Computed values

compound & symmetry & system & functional & magnetic moment [Bohr magnetons per atom] \\
\hline
ZrMn2Ti3Nb3Au3 & Cmm2 & - & PBEsol & 0.32 \\
MgVO2 & C2/m, no. 12 & +2% uniaxial strain along [100], other dimensions held & MGGAC & 0.00 \\
Li3CeBi2 & P-3m1, no. 164 & +1.5% biaxial strain in the (10-10) plane, other dimensions held & TASK & 0.17 \\
MnS2 & R-3m, no. 166 & - & optB88-vdW & 0.99 \\